Simulation summary

r²SCAN+U run on As1 Hg1 Ni1 O4 (P-1, triclinic) finished: net magnetic moment μ = 0.00 Bohr magnetons per atom
DFT (r2SCAN) run on Br1 Ca1 Cs1 I3 Na1 (Pmc2_1, orthorhombic) finished: net magnetic moment μ = 0.00 Bohr magnetons per atom
r²SCAN+rVV10 run on Ge1 Sn2 Te3 (P3m1, trigonal) finished: net magnetic moment μ = 0.00 Bohr magnetons per atom
DFT (r2SCAN) run on L12 AgAu3 (Pm-3m) finished: net magnetic moment μ = 0.00 Bohr magnetons per atom
DFT (r2SCAN) run on HfCo5 (P6/mmm) finished: net magnetic moment μ = 1.25 Bohr magnetons per atom
r²SCAN+rVV10 run on As2 Pb1 Po4 (C2/m, monoclinic) finished: net magnetic moment μ = 0.00 Bohr magnetons per atom
DFT (r2SCAN) run on La4IrO7 (C2/m) (remark: the magnetic order is undecided) finished: net magnetic moment μ = 0.03 Bohr magnetons per atom
r²SCAN+rVV10 run on Bi1 Li1 Se2 (P3m1, trigonal) finished: net magnetic moment μ = 0.00 Bohr magnetons per atom
DFT (r2SCAN) run on Al18 C11 Mn3 (P2/c, monoclinic) (remark: the magnetic order is undecided) finished: net magnetic moment μ = 0.28 Bohr magnetons per atom
r²SCAN+rVV10 run on Zn2P2Se6 (R-3) finished: net magnetic moment μ = 0.00 Bohr magnetons per atom
DFT (r2SCAN) run on At6 Lu1 Na3 (C2/m, monoclinic) finished: net magnetic moment μ = 0.00 Bohr magnetons per atom
DFT (LDA) run on InBi2 (P-3m1) finished: net magnetic moment μ = 0.00 Bohr magnetons per atom